In experiments on KCl (Fm-3m), the electron affinity is 0.413 eV. Calculations on rocksalt KCl(001) surface (Fm-3m, No. 225) (6.2-Å-thick slab) with DFT (r2SCAN) yield an electron affinity χ of 0.76 eV.
With PET-OMAD-S (machine-learned potential), we obtain for SiNb2N3(10-10) surface (P-3m1, No. 164) (7.4-Å-thick slab) a surface energy of 1.51 J/m2.
Calculations on OsSe2 (Pa-3, No. 205) with DFT (r2SCAN) (remark: doubtful) yield a DOS near EF (about ±0.4 eV) of 0.062 states/eV per atom.
With PBE0@PBE, we obtain for a film with its surfaces parallel to the (110) planes of InSb (approximately 11 Å thick, with As on the outermost Sb sites) a computed smallest valence-to-conduction band gap at the same k-point of 1.590 eV.